An O atom (bonded to 2 In and 1 Ga at 1.89 to 2.10 Å) in amorphous In-Ga-Zn oxide (In:Ga:Zn = 3:2:1) (defect-free, quenched sample 7) was studied in r²SCAN (remark: such values missed their lab check; a learned potential made the glass), where its ¹⁷O C_Q equals 3.63 MHz and its ηQ equals 0.58. amorphous solid Mo45Si30C25 (melt-quenched) was studied in r2SCAN on PBEsol geometries (remark: some light atoms bonded to each other; a learned potential made the glass), where its N(EF) equals 0.44 states/(eV atom). the reaction Co(iPr-amd)2* → Co(CH3CH(CH3)NC(CH2)NCH(CH3)CH3)(iPr-amd)* + H* on Si-terminated CoSi2(111) precovered with 16.1 Si per nm² (1.49 nm² cell, iPr-amd: N,N'-diisopropylacetamidinate) was studied in RPBE//rev-vdW-DF2 (remark: may be bound too weakly, as this method favours another spin; the reactant is unbound in this method, so this means little), where its activation barrier relative to the adsorbed reactant equals 0.51 eV. a cluster of 5 Pd atoms on the clean (100) surface of distorted cubic TaN (lowest form found, unreacted with the surface) was studied in r2SCAN+rVV10 (remark: this method missed its lab check; rests on an intact structure that is metastable against reacting with the surface; the slab's magnetism may be an artefact; this method wrongly makes the bulk metal magnetic; a soft, vacancy-free slab, unlike the real crystal), where its E_f/atom, referenced to the bulk metal equals 0.48 eV. Within r2SCAN+rVV10, initially bare tetragonal SrTiO3(001), SrO-ended, after adsorbing 2.5 HCl per nm² (1.21 nm² cell) is found to have a vacuum potential energy step change from the unmodified surface, relative to the deep-slab potential of 2.85 eV. The point defect Re_W in 2H-WSe2 (net spin 0 μB at charge +1 and 1 μB at charge 0) was studied in r²SCAN (remark: probably too deep; this method missed its lab check), where its E(1+/0) - E_VBM equals 0.92 eV and its E_CBM - E(1+/0) equals 0.16 eV. near-interfacial V_O in an amorphous Y2O3/SiO2 bilayer, both layers amorphous (3.0 Å into the amorphous SiO2 from interface 1, at a site bonded to 2 Si) was studied in HISS (remark: one site in one model; a nearby site is lower; a lower state of another sort isn't counted; includes a wider rearrangement of the stack; not converged with the cell's size; the same calculation in HSE06 missed its lab check), where its disproportionation energy U_eff for 2 D^q → D^(q+1) + D^(q−1), q = +1 equals -2.73 eV. Within RPBE ΔSCF on r2SCAN+rVV10 geometries, a C atom (in C4H12N2Ti; bonded to 3 H and N; C-N 1.44 Å; one of 3 alike) of the adsorbed product of the step Ti(NMe2)3* → Ti(NMe2)2* + NMe2* (earlier: Ti(NMe2)4 dissociates at its bond to NMe2) on bare Cu(111) surface (coverage 1.14 per nm²) (remark: its lab check passed, but had no case like this; the product may have lower forms) is found to have a C 1s binding energy (referenced to the Fermi level, calibrated to one measured line) of 285.75 eV.